Calculated properties

* Ta2MoCo3 [R-3m]: GGA-PBE total magnetic moment per atom 0.0 μB per atom
* Mn3Ni2PtAs3 [I-4m2]: r²SCAN total magnetic moment per atom 1.3 μB per atom
* BaMnO2 [P21/c]: r²SCAN+U total magnetic moment per atom 0.0 μB per atom
* PdCu6Zn [P4/mmm]: r²SCAN total magnetic moment per atom 0.0 μB per atom